monoclinic Pt3AuB (C2/m) | r²SCAN | DOS at the Fermi level (SOC included) 0.34 per eV per atom
monoclinic Hf2TiNi2Pd2As4 (Pm) | r²SCAN | DOS at the Fermi level (SOC included) 0.09 per eV per atom
monoclinic PdCuSb4 (P21/c) | r²SCAN | DOS at the Fermi level (SOC included) 0.48 per eV per atom
orthorhombic ScAu6Zn5 (Cmmm) | r²SCAN | DOS at the Fermi level (SOC included) 0.30 per eV per atom
TaNi2Pd (I4/mmm) | r²SCAN | DOS at the Fermi level (SOC included) 0.36 per eV per atom
TaNb2Fe8Al (P3m1) | r²SCAN | DOS at the Fermi level (SOC included) 0.71 per eV per atom | binding energy per atom relative to free atoms (SOC included) 5.14 eV/atom
hexagonal HfZr5 (P6/mmm) | r²SCAN | DOS at the Fermi level (SOC included) 0.76 per eV per atom | binding energy per atom relative to free atoms (SOC included) 5.67 eV/atom
InTaI6 (C2/m) | r2SCAN+rVV10 | DOS at the Fermi level (SOC included) 0.06 per eV per atom